{"formula": "Ni3Si", "sg": "Pm-3m", "case": "carbon trapped by the silicon vacancy, C next to 4 Ni", "xc": "r²SCAN+rVV10 on rescaled r²SCAN geometries", "remark": "not checked against measurements", "binding energy of interstitial carbon to the vacancy excluding ZPE (positive for attraction) [eV]": 0.95, "vacancy trap binding energy for the carbon interstitial (attraction positive, r2SCAN ZPVE included) [eV]": 1.00}
{"formula": "RuSi", "sg": "Pm-3m", "case": "carbon trapped by the silicon vacancy, C next to 1 Si and 4 Ru", "xc": "r²SCAN", "remark": "not checked against measurements", "binding energy of interstitial carbon to the vacancy excluding ZPE (positive for attraction) [eV]": 0.84, "binding energy Eb between the vacancy and the C interstitial (zero-point vibrations included, positive if binding is favourable) [eV]": 0.85}